Boltzmann equation in PET-MAD, on a structure that the potential relaxed and DFT didn't predicts that Cs2OsO4F2 (Cmc21) (temperature: 300) has a ratio of coherences' conductivity κC to total lattice thermal conductivity at 300 K (Boltzmann equation, machine-learned force field) of 26 %, a four-phonon scattering fraction for heat-carrying phonons at 300 K (BTE, MLIP) of 16 % and a Λ50 at 300 K (phonon BTE, MLIP) of 6.3 nm. linear response in PBEsol gives antiperovskite La3InN (Pm-3m) an electron-phonon mass enhancement parameter λ of 0.37. rev-vdW-DF2 gives CsHgScI6 (P2/m) a calculated smallest valence-to-conduction band separation at the same k-point of 0.83 eV. r2SCAN predicts that Cs2KAl3F12 (cesium potassium aluminum fluoride) (R-3m) has a calculated bandgap of 8.11 eV.